Calculated properties

We ran r2SCAN on Zn3Te2O (space group Cmc21) and found that its energy of formation is -0.79 eV per atom.
When NbTe2 (niobium telluride) (space group P63/mmc) is calculated with HSE06+D3(BJ), the energy of formation is -0.55 eV per atom.
We ran HSE06 on K2AcLaSe4 (potassium actinium lanthanum selenide) (space group P2/m) and found that its energy of formation is -2.02 eV per atom.
When AgCuGa2Se4 (silver copper gallium selenide) (space group I-42m) is calculated with r2SCAN, the energy of formation is -0.53 eV per atom.
When ZnSn2 (space group Fm-3m) is calculated with mBEEF, the energy of formation is 0.07 eV per atom.
When HfMoP (space group P-62m) is calculated with BEEF-vdW, the energy of formation is -0.96 eV per atom.
We ran HSE06 on BaSrZnAl (space group R3m) (remark: doubtful: it includes the strain energy of another functional's geometry) and found that its energy of formation is -0.18 eV per atom.
When intermetallic Sc2AuIn (space group P4/mmm) is calculated with r2SCAN, the energy of formation is -0.71 eV per atom.
We ran MACE-MPA-0 (machine-learned potential) on HfSe2 (hafnium selenide) (space group Pca21) and found that its energy of formation is -1.12 eV per atom.
When Ga2SiSe (space group I-42d) is calculated with r²SCAN+D3(BJ) (remark: doubtful: it includes the strain energy of another functional's geometry), the energy of formation is -0.30 eV per atom.
When LuY2Cu (space group P4/mmm) is calculated with LDA, the energy of formation is -0.07 eV per atom.
When Y4RuCu3 (space group P4/mmm) is calculated with rev-vdW-DF2, the energy of formation is -0.30 eV per atom.
We ran r²SCAN+SOC on intermetallic LaScIn (space group P4/nmm) and found that its energy of formation is -0.46 eV per atom.
When intermetallic TaNi6Zn (space group P-6m2) is calculated with PET-OMat-S (machine-learned potential), the energy of formation is -0.23 eV per atom.
When Ti3Cu2Zn (space group P4/mmm) is calculated with PET-OMat-S (machine-learned potential), the energy of formation is -0.10 eV per atom.
We ran rVV10 on TiSe2Br2 (space group C2/m) and found that its energy of formation is -1.03 eV per atom.